Simulation summary

1. Sc2GaAlO6 (space group P-6m2), -2.25% uniaxial strain along [1-100]: SevenNet-l3i5 (machine-learned potential) energy relative to the unstrained structure 3.385 meV atom⁻¹, uniaxial stress σ (positive in tension) -4.361 GPa